First-principles data

formula, theory, remark, k_min(300 K) in the Cahill-Pohl model [W m-1 K-1], glass-limit thermal conductivity from Cahill's formula for T ≫ ΘD [W m-1 K-1], speed of sound (longitudinal) [km s⁻¹], S-wave velocity [km s⁻¹]
a-Sn0.64Ga0.2Si0.16O1.9, r²SCAN+rVV10, a learned potential made the glass, 0.98, 1.1, 5.28, 2.79
a-La0.59Hf0.31Zr0.05Te0.05O1.705, r²SCAN+rVV10, a learned potential made the glass, 0.74, 0.79, 4.39, 2.21
a-Ta0.87Zr0.13O2.43, r²SCAN+rVV10, a learned potential made the glass, 0.76, 0.82, 3.99, 2.24
amorphous Al61Zr31Hf8 oxide, r²SCAN+rVV10, a learned potential made the glass, 1.2, 1.5, 6.46, 3.46
amorphous Si81Zr19 oxynitride with 65% N, r²SCAN+rVV10, a learned potential made the glass, 1.3, 1.7, 7.90, 4.38
amorphous Sn64In17Si10W9 oxide, r²SCAN+rVV10, a learned potential made the glass, 0.92, 1.0, 4.95, 2.57
"amorphous silicon lanthanum aluminum oxynitride (La/(Si+La+Al) = 0.1, Al/(Si+La+Al) = 0.07, N/(N+O) = 0.62)", r²SCAN+rVV10, a learned potential made the glass, 1.3, 1.7, 7.72, 4.40
a-Hf0.31Al0.3Si0.21Y0.18O1.76, r²SCAN+rVV10, a learned potential made the glass, 0.99, 1.1, 5.26, 2.78